DFT results

Within HISS, the Si_2Ge≡Ge• dangling bond with added F, near the SiO₂/relaxed Si₀.₅Ge₀.₅(001) interface (0.5 Å from interface 2 on the Si₀.₅Ge₀.₅ side) (remark: one site in one model; one charge is only metastable; a lower structure may be missing; the same calculation in HSE06 missed its lab check) is found to have a thermodynamic charge transition level ε(+2/0) referenced to the Si₀.₅Ge₀.₅ valence band maximum of -1.32 eV.